At the DFT-LDA level, a sheet of CuCl (space group P42/ncm) (2 layers) shows an ionization potential of 6.10 eV.